{"formula": "GaPt5", "sg": "P2/m", "xc": "PBEsol", "V/N [Å³/atom]": 14.8}
{"formula": "Al3CuNiRu", "sg": "Amm2", "xc": "HSE06", "V/N [Å³/atom]": 13.1}